First-principles data

crystal & symmetry & system & functional & remark & result \\
\hline
hexagonal intermetallic Cu5Al & #189 & (10-10) face, 15.3 Å thick film & r2SCAN meta-GGA & - & density of states within about 0.2 eV of the Fermi level 0.333 states/eV per atom \\
Ti4CuSi4 & C2/m & (010) surface, 3.6 Å film & r2SCAN meta-GGA & - & density of states within about 0.2 eV of the Fermi level 1.053 states/eV per atom \\
Ru4Ni & Immm & (110) surface, 8.6 Å film & DFT (PBEsol) & - & density of states within about 0.2 eV of the Fermi level 1.405 states/eV per atom \\
intermetallic CaPtAl & - & slab model of the (100) surface, ~7 Å thick, outermost Al replaced by Si & DFT-LDA & - & density of states within about 0.2 eV of the Fermi level 0.395 states/eV per atom \\
TiCuSb & I4/mmm & (001) surface, 13.4 Å film & r2SCAN meta-GGA & - & density of states within about 0.2 eV of the Fermi level 0.660 states/eV per atom \\
tetragonal titanium gallium nitride Ti3GaN & #127 & - & r2SCAN meta-GGA & - & density of states within about 0.2 eV of the Fermi level 0.701 states/eV per atom \\
orthorhombic intermetallic TaW3 & #71 & - & DFT (PBEsol) & - & density of states within about 0.2 eV of the Fermi level 0.372 states/eV per atom; mean Fermi velocity 7.893 10⁵ m/s; shear modulus (Hill average) 132.8 GPa; Young's modulus (Hill average) 346.2 GPa; Poisson's ratio (Hill average) 0.304; longitudinal speed of sound in a polycrystal 4.992 km/s \\
rhombohedral intermetallic Y4CuZn2Ga & #166 & (11-20) face, 7.4 Å thick film & DFT-LDA & - & density of states within about 0.2 eV of the Fermi level 0.908 states/eV per atom \\
tetragonal tantalum cobalt silicide Ta4CoSi & #97 & (100) face, 6.1 Å thick film & HSE06 hybrid DFT & - & density of states within about 0.2 eV of the Fermi level 0.749 states/eV per atom \\
orthorhombic intermetallic Sr3Mg2Au3Sn & #38 & - & N12 & doubtful & density of states within about 0.2 eV of the Fermi level 0.571 states/eV per atom \\
tetragonal intermetallic Pt2CuGa & #139 & (100) face, 7.9 Å thick film & HISS+SOC & - & density of states within about 0.2 eV of the Fermi level 0.274 states/eV per atom \\
ScHfZn2 & P4/mmm & (110) surface, 4.6 Å film & DFT (PBEsol) & - & density of states within about 0.2 eV of the Fermi level 1.342 states/eV per atom \\
tetragonal magnesium iridium silicide Mg2Ir2Si & #127 & (100) face, 6.1 Å thick film & HSE06 hybrid DFT & - & density of states within about 0.2 eV of the Fermi level 0.405 states/eV per atom \\
intermetallic BaZn2InSn & - & slab model of the (100) surface, roughly 9 angstroms thick, using the ordered phase's crystallographic axes, outermost indium atoms replaced by thallium & SOGGA & doubtful & density of states within about 0.2 eV of the Fermi level 0.444 states/eV per atom \\
monoclinic intermetallic Ta10W & #12 & (100) face, 11.7 Å thick film & r2SCAN meta-GGA & - & density of states within about 0.2 eV of the Fermi level 1.027 states/eV per atom \\
tetragonal praseodymium oxytelluride & #139 & (101) face, 3.8 Å thick film & PBEsol+SOC & - & density of states within about 0.2 eV of the Fermi level 2.561 states/eV per atom; largest spin moment on one atom 1.863 μB; largest orbital moment on one atom, in size 1.490 μB \\
monoclinic manganese niobium sulfide MnNb2S6 & #12 & two-dimensional crystal, thickness of 2 layers & r²SCAN+rVV10 & not the ground state & density of states within about 0.2 eV of the Fermi level 0.268 states/eV per atom; spin polarisation near the Fermi level -58.24 %; largest spin moment on one atom 3.234 μB \\
Pt2AgB & P21/m & (110) surface, 12.5 Å film & HSE06 hybrid DFT & - & density of states within about 0.2 eV of the Fermi level 0.230 states/eV per atom \\
orthorhombic intermetallic CrRu3 & #44 & (100) face, 5.3 Å thick film & r²SCAN+rVV10 & doubtful: a missing or small moment may come from starting with too little spin, or none & density of states within about 0.2 eV of the Fermi level 1.246 states/eV per atom \\
monoclinic strontium copper manganese telluride SrCuMnTe3 & #11 & (001) face, 9.0 Å thick film & r2SCAN meta-GGA & - & density of states within about 0.2 eV of the Fermi level 0.464 states/eV per atom; spin polarisation near the Fermi level 81.03 %; largest spin moment on one atom 4.356 μB \\
monoclinic intermetallic RhPt2Bi4 & #12 & - & r²SCAN+D3(BJ)-ATM & - & density of states within about 0.2 eV of the Fermi level 0.469 states/eV per atom \\
trigonal lanthanum palladium boride La2Pd6B & #164 & (0001) face, 10.6 Å thick film & HSE12s & - & density of states within about 0.2 eV of the Fermi level 0.234 states/eV per atom \\
triclinic intermetallic LaNiCu2 & #2 & (001) face, 12.0 Å thick film & HSEsol & - & density of states within about 0.2 eV of the Fermi level 0.467 states/eV per atom \\
NdRh2P2 & P4/nmm & - & mBEEF & doubtful: the cell isn't fully relaxed & density of states within about 0.2 eV of the Fermi level 0.502 states/eV per atom; spin polarisation near the Fermi level 12.47 %; largest spin moment on one atom 2.897 μB \\